Substitutional lead on the thallium site in KTlTe2 [I4/mcm, #140] (1 out of 8) was studied in DFT (r2SCAN), where its theoretical energy gap between occupied and unoccupied states equals 0.000 eV. Within DFT (LDA), a (1 0 0) slab of ordered AlP0.6Sb0.4 [Imm2, #44] (6.1 Å thick) is found to have an ionisation energy of 5.37 eV. ZrPtNi4 [F-43m, #216] was studied in TM, where its enthalpy of formation equals -0.50 eV per atom. Within WC, BaGa2Ge2 [I4/mmm] is found to have a density of states N(E) averaged over approximately EF ± 0.2 eV of 0.372 states/eV per atom. Cs3RbBa4As2Sb2 [I4mm] was studied in hybrid DFT (HSE06), where its density ρ equals 4.002 g/cc, its mean nearest-neighbour (NN) spacing equals 3.439 angstrom, its cell parameter a equals 8.299 angstrom, its lattice parameter c equals 17.19 angstrom, its mean nearest-neighbour (NN) separation for cesium equals 3.661 angstrom and its mean nearest-neighbour (NN) separation for rubidium equals 3.553 angstrom. Within vdW-DF3-opt2, Nb4Cu3 [Cmmm, #65] is found to have a density of states N(E) averaged over approximately EF ± 0.4 eV of 0.909 states/eV per atom. Substitutional bismuth on the lead site (next to 5 S and 1 Se) in ordered PbS0.75Se0.25 [Fmm2, #42] (1 out of 16) was studied in DFT (PBEsol), where its theoretical energy gap between occupied and unoccupied states equals 0.000 eV. A (11-20) slab of VWTaC3 [P3m1, #156] (9.2 Å thick) was studied in HISS+SOC, where its theoretical VBM–CBM gap equals 0.00 eV. Within PET-OMat-S (machine-learned potential), a neutral Mg vacancy in MgCd3Se4 [P3m1] (32-atom cell, from the pure elements) is found to have a formation energy of 4.48 eV. Within DFT (PBEsol), Li2AgPSe4 [I-42m, #121] is found to have a volume per atom of 22.6 Å³ per atom. Sc2CuS2Te2O14 [P-1, #2] was studied in DFT (PBEsol), where its enthalpy of formation equals -1.87 eV per atom. CaNiPt3O8 [R-3m] was studied in PBEsol+DMFT, where its largest local d moment surviving at long times in the paramagnet equals 1.899 μB and its max. instantaneous d moment equals 1.927 μB. Neutral antisite gold on the palladium sublattice in Pd6AuIn8 [R-3, #148] (simulation box of 30 atoms) was studied in HISS, where its density of states N(E) averaged over approximately EF ± 0.4 eV equals 0.274 states/eV per atom. Neutral antisite phosphorus on the boron sublattice in InBPAs [Pmm2, #25] (vs. pure elements, 32 atoms/cell) was studied in DFT (PBEsol), where its formation energy equals 0.35 eV. Within hybrid DFT (HSE06), a (1 0 0) slab of SrSnS2 [P2_1/m, #11] (12.6 Å thick) is found to have a specific surface energy of 0.35 J/m^2. SrAgGa6 [P4/mmm, #123] was studied in HSE12s, where its density of states N(E) averaged over approximately EF ± 0.4 eV equals 0.243 states/eV per atom.